Simulation summary

## FeIr3Ga2 in P4/mmm, (101) surface, 11.4 Å film
PBEsol results
N(E) within ~0.2 eV of EF: 0.552 states/eV per atom
spin polarisation near the Fermi level: -28.50 %
maximum atom-resolved spin moment: 3.111 μB

## Mo4WTa5(110) surface in P4/mmm, 4.5 Å thick film
HSE06 results
N(E) within ~0.2 eV of EF: 0.911 states/eV per atom